AM05 run on AlCuPt2 (#119) finished: energy of formation = -0.55 eV per atom
GGA-PBE run on wurtzite CdTe (#186) finished: energy of formation = -0.45 eV per atom [measured: CdTe (F-43m): formation enthalpy = -24.3 kcal/mol, or -0.5269 eV/atom (298 K)]
TPSS run on PdK2Br4 (#123) (remark: doubtful: it includes the strain energy of another functional's geometry) finished: energy of formation = -1.24 eV per atom [measured: formation enthalpy = -938.1 kJ/mol (298 K)]
r²SCAN run on CuIr (#59) finished: energy of formation = 0.11 eV per atom
r²SCAN run on NbTa2TiC4 (#119) finished: energy of formation = -0.85 eV per atom
r2SCAN+rVV10 run on Ti2ZrC3 (#164) (remark: doubtful: it includes the strain energy of another functional's geometry) finished: energy of formation = -1.00 eV per atom
GGA-PBE run on BaSrCd4As4 (C2/m) finished: energy of formation = -0.63 eV per atom
DFT-LDA run on wolframite-type ScTaO4 (P2/c) finished: energy of formation = -3.58 eV per atom